Calculated properties

compound  functional  base-10 logarithm of the hole concentration per cm³  acceptor ionisation energy [eV]  log10 of the number of compensating elementary charges per cm³  supersaturation in energy terms [eV]
beryllium-doped GaAs containing 25 mol% AlAs, with a dopant concentration of 10^18.35 cm⁻³, after growth in 10^−1 bar of hydrogen at 850 °C and anion share 1 followed by annealing at 400 °C  VASP (PBEsol with hybrid band edges)  18.09  0.0324  17.76  -0.586